A Si atom (bonded to 3 H and N; Si-N 1.78 Å) of intact adsorbed trisilylamine on bare amorphous InGaZnO4 substrate (θ = 0.86 nm⁻²) was studied in HSE06 ΔSCF on r2SCAN+rVV10 geometries (remark: not checked against measurements; one small patch, and a learned potential made the glass; at best metastable, as a reacted form is lower), where its Si 2p3/2 core-level shift (CLS) referenced to Si coordinated by 3 H and N in gas-phase SiH3(NSi2H6) equals -0.47 eV.
the stacking fault on (1 1 0) with displacement vector 1/4[1 -1 1] in C11b MoSi2 was studied in r2SCAN (remark: not checked against measurements), where its stacking fault energy equals 0.326 J/m².
The etch step (*N)2SiF2 + HF(g) + iPrOH(g) → (*N)SiF3 + *NH + CH3(CH(CH3)(OH))(g) (HF breaking the Si-N back bond, with iPrOH as the proton's relay; once the site has reacted with 1 HF; the site also has a dative bond to *NH2) on β-Si3N4(0001) with surface group densities of 6.0 nm⁻² for NH2 and 6.0 nm⁻² for NH (simulation box with 1.50 nm² in-plane area) was studied in transition-state theory on HSE06-D3(BJ)//r2SCAN+rVV10 (remark: r2SCAN+rVV10 missed its lab check on barriers; a lower adsorbed state, with the proton already passed, may exist; a lower path may exist), where its log₁₀ of the surface reaction rate constant k (s⁻¹) from the adsorbed state at 25 °C equals -11.9, its log₁₀ of the surface reaction rate constant k (s⁻¹) from the adsorbed state at 250 °C equals -1.4 and its log₁₀ of the surface reaction rate constant k (s⁻¹) from the adsorbed state at 600 °C equals 4.2.
An O atom (bonded to 1 In, 1 Ga and 2 Zn at 1.87 to 2.18 Å) in a-In–Ga–Zn–O with cation ratio In:Ga:Zn = 1:1:2 (quenched structure 1, no defects) was studied in LAK on r2SCAN geometries (remark: such values missed their lab check; a learned potential made the glass), where its ¹⁷O quadrupolar coupling constant C_Q equals -2.73 MHz.
Within DD-RSH-CAM, the point defect Mo_i in YAG (Y3Al5O12) (remark: a lower state may be missing; less sure for a partly filled d or f shell; the host's gap may be too wide; this method missed its lab check) is found to have a trap level E_t − E_v (+2/+1) of 6.08 eV, a trap depth E_c − E_t (+2/+1) of 2.01 eV, a trap level E_t − E_v (+1/0) of 6.72 eV and a trap depth E_c − E_t (+1/0) of 1.37 eV.
the reaction cyclo[CH2CH2CH2CH2CH]* → cyclo[CH2CH2CH2CHCH]* + H* on Al/Sc-terminated Al3Sc(111) was studied in r2SCAN+rVV10//rev-vdW-DF2 (remark: not checked against measurements), where its energy change of the surface reaction, each species adsorbed on its own equals -0.06 eV.
Within HSE06, the point defect Mo_Zn in ZnO (remark: less sure for a partly filled d or f shell; the host's gap may be too narrow) is found to have a trap level E_t − E_v (+4/+3) of 0.31 eV, a trap depth E_c − E_t (+4/+3) of 2.23 eV, a trap level E_t − E_v (+3/+2) of 1.25 eV and a trap depth E_c − E_t (+3/+2) of 1.30 eV.
Within r2SCAN+rVV10//rev-vdW-DF2, the reaction Pt(MeCp)(CH3)3* + H* → Pt(MeCp)(CH3)2* + CH4* on Si-terminated PtSi(011) (axes b < a < c) (remark: this method puts whole depositions too far uphill) is found to have an energy change of the surface reaction, each species adsorbed on its own of -1.85 eV.
Within HSE06 (relaxed in HSE06), O interstitial in amorphous In-Ga-Zn-O (In:Ga:Zn = 5:1:6) (at a site where it rests at charge 0 as a peroxide ion, with O bonded to Ga at 1.88 Å, In at 2.37 Å, and O bonded to Zn at 2.01 Å, Zn at 2.12 Å, In at 2.36 Å) (remark: a learned potential made the glass; not checked against measurements, and a related check on crystals missed; the RPA puts such levels lower in energy; one site in one model; includes a lasting rearrangement of the glass) is found to have a trap depth E_c − E_t (0/-2) of 0.95 eV.
Within rev-vdW-DF2, adsorbed HfBr4 on bare Co(0001) (molecular adsorbate, areal density 1.19 nm⁻²) (remark: the same calculation in r2SCAN+rVV10 missed its lab check) is found to have an adsorption energy E_ads (negative = exothermic) of -2.61 eV.
Within optB88-vdW//r2SCAN+rVV10, the reaction Hf(NO3)4 → HfN4O12* (with its ring open) at a full inhibitor layer of acetylacetone (enol) (bound by Hacac → C5H7O2* + ½ H2; 2.7 per nm²) on clean W(110) (1.48 nm² of surface per supercell) (remark: not checked against measurements; other bonds change too) is found to have a reaction energy to the adsorbed products, relative to the separated reactants of -6.50 eV.
The reaction [C6H13S]* + MoCl5 → Cl* + [C6H13S]MoCl4 at a full inhibitor layer of hexanethiol (bound by HexSH + OH* → C6H13S* + H2O; 4.5 per nm²), less one molecule per cell, on amorphous Al2O3 with 7.2 OH/nm² (1.11 nm² of surface per supercell) was studied in rev-vdW-DF2//r2SCAN+rVV10 (remark: not checked against measurements; one patch of a glass that a learned potential made; the separated products may be too high; the slab has a lower form), where its reaction energy from the separated reactants to the separated products equals -0.13 eV.
the fourth transition state in the aqueous cleavage of the Si-O bond of SiF3-OSi(OH)3 (a cluster model of SiO2) by water (3 further explicit waters, in pure water, associative path; at this point: Si-O breaks) was studied in B3LYP-D4/C-PCM, where its r(Si–O_leaving) equals 2.211 Å and its imaginary frequency (absolute value) equals 111 cm^-1.
Within harmonic transition-state theory on rev-vdW-DF2, O3(ads) → O2(ads) + O(ads) on the Ru(10-11) surface (remark: this method missed its lab check on barriers; it probably has a faster way to split; no saddle, as the path falls straight to the products; a reactant or product has no intact minimum) is found to have a lg(k_rev/s⁻¹) at 300 °C, site-normalised, unit coverages of -10.6.
gaseous Ti(NEtMe) (name: (ethylmethylamido)titanium) was studied in ωB97M-V//ωB97X-D3(BJ) (remark: a ground state's spin is unsure), where its Ti 4s character of the orbital vacated on vertical ionization equals 81 %, its Ti 3d character of the orbital vacated on vertical ionization equals 10 %, its vacated-MO fraction outside the free atoms' occupied AO shells (vertical ionization) equals 8 % and its RMS radius of the orbital vacated by vertical ionization equals 2.0 Å.
InGaZnO4 (R3m) with Sb on 25% of the Zn sites (3.1×10²¹ cm⁻³) (crystal with Ga and Zn in separate layers, periodic array of neutral dopants, at the undoped r2SCAN lattice, site symmetry m, no spin-orbit coupling) was studied in TASK on r2SCAN geometries (remark: not checked against measurements; its carriers are neither clearly free nor bound), where its doped-to-undoped conduction band velocity ratio at the filling level for one electron per dopant, corrected for supercell band folding equals 0.80, its Bloch spectral weight of the unfolded CB where E_F would lie if each dopant donated one electron equals 61 %, its projection of the conduction band onto Sb atoms at the Fermi energy for one electron per dopant atom equals 15 % and its host CB weight on the substitution site before doping (at E_F for one electron per dopant) equals 1.9 %.
The reaction MoCl5 → MoCl4* + Cl* at a full inhibitor layer of butanethiol (bound by BuSH + OH* → C4H9S* + H2O; 4.1 per nm²) on amorphous WO3 with 4.1 OH per nm² (a model of tungsten's native oxide) (1.46 nm² cell, gas at 10 Pa) was studied in transition-state theory on optB88-vdW//r2SCAN+rVV10 (remark: not checked against measurements; from a constrained structure, not a true saddle; one patch of a glass that a learned potential made; the product can fall back, so it assumes a further step that takes 1 s; with estimated vibrations), where its log10(r_net / s⁻¹) per site at 250 °C, competing reactions neglected equals -4.4, its log10(r_net / s⁻¹) per site at 400 °C, competing reactions neglected equals -6.4 and its log10(r_net / s⁻¹) per site at 550 °C, competing reactions neglected equals -7.7.
O-site vacancy in amorphous quaternary In–Ga–Zn–O, In:Ga:Zn = 1:3:2 (168-atom cell, configuration 4) was studied in HSE06 + transition-state theory with r2SCAN prefactors (remark: a learned potential made the glass; not checked against measurements; corrected for the glass's own relaxation), where its common logarithm of the defect's diffusion coefficient in cm² s⁻¹, charge state +2, 100 °C equals -21.4, its common logarithm of the defect's diffusion coefficient in cm² s⁻¹, charge state +2, 200 °C equals -17.1, its common logarithm of the defect's diffusion coefficient in cm² s⁻¹, charge state +2, 300 °C equals -14.3 and its common logarithm of the defect's diffusion coefficient in cm² s⁻¹, charge state +2, 400 °C equals -12.3.
Within LAK on r2SCAN geometries, an In atom (neighbours O at 2.04, 2.05, 2.05 and 2.15 Å; nearest metal Ga at 3.10 Å; 4.89 Å from the defect) at an O vacancy (charge +1; the missing O was bonded to 1 In and 2 Ga; nearest metals In at 1.9 Å, Ga at 1.9 Å, Ga at 2.3 Å, Ga at 3.1 Å and Ga at 3.7 Å) in amorphous In-Ga-O with In:Ga = 1:2 (remark: a learned potential made the glass; this form is never the stable one in HSE06) is found to have a s-channel spin population in the atom's projector augmented-wave sphere of 0.003 electrons, a p-orbital spin population in the atom's PAW sphere of 0.001 electrons and a d spin density integrated over the atom's PAW sphere of 0.000 electrons.
Ti–O bond cleavage by HCl in the titanium silicate cluster model Ti(OH)3-OSi(OH)3 in aqueous solution (via initial addition of the incoming ligand to the metal, 1 M etchant as a preformed complex, 3 added explicit waters) was studied in ωB97M-V/SMD//B3LYP-D4 (remark: this method missed its lab check; includes the metal's uptake of water; the metal may hold too few waters; forms with a further bridge, which can be much lower, were left out), where its ΔG(separated reactants → reactant complex) at 25 °C equals -19.6 kJ mol⁻¹, its Gibbs free energy of the first transition state (Ti-Cl bond formation) relative to the separated reactants at 25 °C equals -15.9 kJ mol⁻¹, its relative Gibbs energy of intermediate 1 (bond intact, new group other than H2O on the metal center, 25 °C, separated reactants = 0) equals -23.9 kJ mol⁻¹, its G_rel of the 2nd TS (H transfer, 25 °C, reference: reactants at infinite separation) equals 7.8 kJ mol⁻¹, its G_rel of intermediate 2 after coordination of a new non-water ligand to the metal and before bond cleavage (25 °C, reference: separated reactants) equals 1.5 kJ mol⁻¹ and its TS3 free energy vs. free reactants (Ti-O bond rupture, 25 °C) equals 18.2 kJ mol⁻¹.
Within HSE06 on r2SCAN geometries, an In atom (bonded to 5 O; 3.19 Å from the defect) at interstitial H (charge -1; as a hydroxyl; nearest metals In at 2.5 Å, In at 2.7 Å, Ga at 2.8 Å, In at 2.8 Å and In at 2.9 Å) in a-In–Ga–Zn–O with cation ratio In:Ga:Zn = 2:2:1 (remark: such values missed their lab check, which had only other elements; a learned potential made the glass; metals trap two of the electrons, and in HSE06 such forms are almost never as stable as charge +1) is found to have a C_Q (e²qQ/h) of ¹¹⁵In of -74 MHz.
the gas-phase reaction [MgPh2]2 → 2 MgPh2 was studied in a collision-limit estimate on ωB97M-V//PBE0-D3(BJ) (remark: not checked against measurements), where its log₁₀ of the upper-bound high-pressure-limit rate coefficient in s⁻¹ at 200 °C equals 3.8, its log₁₀ of the upper-bound high-pressure-limit rate coefficient in s⁻¹ at 300 °C equals 6.6 and its log₁₀ of the upper-bound high-pressure-limit rate coefficient in s⁻¹ at 400 °C equals 8.6.
the gas-phase dissociation CCl2I⁻ → CClI⁻ + Cl was studied in ωB97M-V//ωB97X-D3(BJ) (remark: not checked against measurements), where its dissociation energy at 0 K equals 3.26 eV.
Within B2GP-PLYP-D3(BJ)//ωB97X-D3(BJ), gaseous BMe2(OMe) (name: methoxydimethylborane) (remark: not checked against measurements) is found to have an IP_vert of 10.37 eV and an adiabatic ionization energy (AIE) of 9.54 eV.